Simulation summary

the aluminum yttrium scandium oxide Al2YSc3O9 [P3m1, #156] was studied in PBEsol, where its conduction-band effective mass equals 1.24 m0.
ordered Sn0.5Ge0.5O [Cm, #8] was studied in rev-vdW-DF2, where its conduction-band effective mass equals 0.35 m0.
Within RPBE, the yttrium scandium indium nitride Y2Sc2InN5 [R3m, #160] (uniaxial strain ∥ [0001]: -2.25%) is found to have a conduction-band effective mass of 0.35 m0.
Within GLLB-SC, WMoS2Se2 [Pm, #6] ((001)-plane biaxial strain: -3%) (remark: doubtful) is found to have a conduction-band effective mass of 0.47 m0.
Within r2SCAN+D4, RbLiClBr [R3m] is found to have a conduction-band effective mass of 0.43 m0.
Within r2SCAN, Mg4TeSe3 [R3m] (-2% biaxial strain in the (0001) plane) is found to have a conduction-band effective mass of 0.21 m0.
Within revTPSS, the lutetium niobium oxide Lu3NbO7 [Cmcm, #63] (remark: doubtful) is found to have a conduction-band effective mass of 1.65 m0.
Within PBE, Na2Zn2SiSe [P4mm, #99] (remark: doubtful: the gap is so narrow that the bands may be inverted) is found to have a conduction-band effective mass of 0.13 m0.